r2SCAN predicts that Y6Te2S (C2/m) (remark: doubtful: the cell's symmetry or starting geometry may have kept it from a lower structure) has an atomic volume of 30 Å3/atom.

PBEsol gives GaAl5As6 (Pmm2) (+1.2% equibiaxial strain in (001)) an atomic volume of 23 Å3/atom.

HSE06 predicts that NbCo3NiAg (R3m) (under an applied pressure of 2 GPa) (remark: doubtful) has an atomic volume of 13 Å3/atom.

EAM (force field) predicts that PdPt4 (C2/m) (+0.5% uniaxial strain along [010]) has an atomic volume of 15 Å3/atom.